First-principles data

Mn$_2$Pb$_3$O$_8$ [C2, no. 5] | PBE+U | largest atomic spin magnetic moment: 2.000 μ_B
CrNiSe2 [P-3m1] | HSE | largest atomic spin magnetic moment: 3.248 μ_B
CoCu$_3$SnP$_{10}$ [R3m, no. 160] | GGA-PBE | largest atomic spin magnetic moment: 0.810 μ_B
GdLuO$_3$ [P3m1, no. 156] | HSEsol | largest atomic spin magnetic moment: 6.848 μ_B
GdTlSeTe [R3m, no. 160] | optB86b-vdW+U | largest atomic spin magnetic moment: 6.878 μ_B
GdHgPb [P6$_3$/mmc, no. 194] | GGA-PBEsol | largest atomic spin magnetic moment: 7.294 μ_B
manganese selenide (MnSe) [R-3m, no. 166], +2% biaxial strain in the (11-20) plane | HSEsol | largest atomic spin magnetic moment: 4.407 μ_B
HfTi2VO8 [P2], +2% uniaxial strain along [010], other dimensions held | LDA | largest atomic spin magnetic moment: 0.803 μ_B | strain energy per atom: 4.203 meV atom⁻¹ | longitudinal stress in uniaxial tension (+) or compression (−): 6.222 GPa
BaLu2Ni2O7 [C2/m] | PBE+U | largest atomic spin magnetic moment: 1.460 μ_B
ordered MnS$_{0.5}$Se$_{0.5}$ [P-6m2, no. 187], +2% uniaxial strain along [1-100], other dimensions held | GGA-PBEsol | largest atomic spin magnetic moment: 3.715 μ_B | strain energy per atom: 1.238 meV atom⁻¹ | longitudinal stress in uniaxial tension (+) or compression (−): 1.519 GPa
lanthanum yttrium manganese oxide La₃YMn₂O₈ [P4mm, no. 99] | r²SCAN | largest atomic spin magnetic moment: 4.330 μ_B
NaLa$_2$FeO$_6$ [R-3, no. 148], +2% biaxial strain in the (11-20) plane | LAK | largest atomic spin magnetic moment: 2.712 μ_B
VHfCN [P4/mmm] | LDA (VWN) (remark: doubtful) | largest atomic spin magnetic moment: 0.000 μ_B
Sr$_2$ScMn$_3$O$_7$ [Pmmm, no. 47] | r²SCAN | largest atomic spin magnetic moment: 4.070 μ_B
CdNiO$_2$ [R-3m, no. 166], +1.2% biaxial strain in the (0001) plane | LDA (VWN)+U | largest atomic spin magnetic moment: 1.757 μ_B
MgV$_2$F$_{10}$ [C2/m, no. 12] | PBE+U | largest atomic spin magnetic moment: 0.980 μ_B
Nb$_3$VSe$_4$Te$_4$ [P3m1, no. 156], +1% biaxial strain in the (10-10) plane | PBE+D3(BJ) | largest atomic spin magnetic moment: 0.781 μ_B | strain energy per atom: 1.132 meV atom⁻¹ | average in-plane stress (tensile positive): 0.918 GPa
Na2CuFeF6 [P21/c] | r²SCAN | largest atomic spin magnetic moment: 3.930 μ_B
EuZrS$_3$ [Pnma, no. 62] | PBE+U | largest atomic spin magnetic moment: 6.710 μ_B
K$_3$MoBr$_6$ [Fm-3m, no. 225], on the lattice of K3MoCl6 | AM05 | largest atomic spin magnetic moment: 2.319 μ_B
Ag$_5$FeO$_4$ [Aea2, no. 41] | PBE+U | largest atomic spin magnetic moment: 4.170 μ_B
MgCo$_2$V$_2$O$_8$ [C2/m, no. 12] | r²SCAN | largest atomic spin magnetic moment: 2.670 μ_B
Ag2MnF4 [Fmmm] | GGA-PBEsol | largest atomic spin magnetic moment: 4.316 μ_B
lithium manganese silicate (Li$_2$MnSiO$_4$) [Fmm2, no. 42] | GGA-PBEsol | largest atomic spin magnetic moment: 4.336 μ_B
K$_2$LiMnF$_6$ [I4/mmm, no. 139] | PBE+U | largest atomic spin magnetic moment: 3.810 μ_B
CoNiBr$_4$, freestanding sheet, +0.75% biaxial strain in its plane | LDA | largest atomic spin magnetic moment: 2.279 μ_B | strain energy per atom: 0.817 meV atom⁻¹ | mean in-plane stress (σ$_{xx}$ + σ$_{yy}$)/2 (negative in compression): 0.477 N/m
VWTi2O8 [Pmmm], on the lattice of HfWTi2O8 | LDA | largest atomic spin magnetic moment: 1.218 μ_B
CrIn$_2$O$_4$ [Fd-3m, no. 227] | GGA-PBEsol (remark: not the ground state) | largest atomic spin magnetic moment: 2.874 μ_B
manganese chromite (MnCr$_2$O$_4$) [F-43m, no. 216], +2% biaxial strain in the (001) plane, other dimensions held | r²SCAN | largest atomic spin magnetic moment: 3.998 μ_B
MnSnCl$_6$ [R3, no. 146] | LDA | largest atomic spin magnetic moment: 4.707 μ_B
EuIn$_2$Al$_2$ [Imm2, no. 44] | GGA-PBE | largest atomic spin magnetic moment: 6.605 μ_B
Fe3Co5 [Amm2], -2.4% biaxial strain in the (001) plane | GGA-PBEsol | largest atomic spin magnetic moment: 2.359 μ_B | average in-plane stress (tensile positive): -5.525 GPa